Simulation summary

Calculations on the MnRuSn(100) surface (space group Pnma) with DFT-r2SCAN yield an electron work function of 3.99 eV.